Calculated properties

A neutral I vacancy (V_{I}) (next to 1 Cs, 3 In and 2 K) in monoclinic CsKIn₂I₄ (P2/m) (32-atom cell, from the pure elements) was studied in hybrid DFT (HSE06), where its defect formation energy equals 2.9 eV.
The (001) face of scheelite-type BaMoO₄ (6.3 Å film) was studied in DFT (LDA), where its ionization potential equals 6.7 eV.